free-standing (111) slab of monoclinic (P21/c) HfO2 with 5 cation layers, O-to-N exchange at 3:2, 1× per face per 49 Å² cell | r2SCAN+rVV10 (remark: not checked against measurements; the k-mesh can miss a band edge) | average bulk-based EA of the two surfaces 2.09 eV
In-Ga-Zn oxide (amorphous, 2:1:2 metal atomic ratio), O atom (bonded to 2 In and 2 Zn at 2.01 to 2.23 Å), quenched, defect-free, sample ID 2 | r2SCAN with semicore states (remark: such values missed their lab check; a learned potential made the glass) | ¹⁷O quadrupole coupling C_Q (eQV_zz/h) -3.07 MHz
amorphous HfO2 sandwiched between two Ru(0001) electrodes, Ru atom (bonded to 9 Ru at 2.59 to 2.73 Å and 2 Hf at 3.15 to 3.27 Å; 2.2 Å from the defect's centre; in the electrode's outer plane) at an O vacancy (2.2 Å into the amorphous HfO2 from the electrode's outer plane) in a stack | PBEsol ΔSCF on r2SCAN geometries (remark: atoms' shifts narrowly missed their lab check; one small model of the interface; the stack has a lower, rebuilt form; includes a wider rearrangement of the stack) | EB(Ru 3d, with defect) − EB(Ru 3d, same atom without defect) -0.32 eV | initial-state term of ΔEB(Ru 3d) relative to the same atom in the defect-free model -0.31 eV | Ru 3d ΔBE, final-state part (with defect minus without, same atom) -0.01 eV
Hf0.5Zr0.5O2 in the tetragonal P42/nmc structure with Ca replacing 6.25% of the cations, charge-balanced by vacancies on 3.12% of the O sites, in-plane lattice fixed to the polar phase's (001) plane at -2% biaxial strain, most stable orientation of this phase, one Hf15Zr15Ca2O62 special quasirandom structure | r2SCAN+rVV10 (remark: not checked against measurements; the tetragonal cell is distorted, and is tetragonal only on average) | average ion-clamped dielectric constant ε∞ 4.80